First-principles data

## CrNi6In [P4/mmm]
r2SCAN results
nearest neighbours (Cr–Ni): 2.47 Å
nearest neighbours (Ni–Ni): 2.47 Å
nearest neighbours (Ni–In): 2.55 Å

## Ba2LiN4Os [P21/m, no. 11]
r2SCAN results
nearest neighbours (Os–N): 1.79 Å
nearest neighbours (Li–N): 1.93 Å
nearest neighbours (Ba–N): 2.77 Å

## Gd2Co2Hg [Cmmm]
r2SCAN results
nearest neighbours (Co–Co): 2.22 Å
nearest neighbours (Co–Hg): 2.89 Å
nearest neighbours (Gd–Co): 2.93 Å

## BrCl2Cu2Fr [P21/m, no. 11]
r2SCAN+rVV10 results
nearest neighbours (Cu–Cl): 2.31 Å
nearest neighbours (Cu–Br): 2.46 Å
nearest neighbours (Fr–Cl): 3.54 Å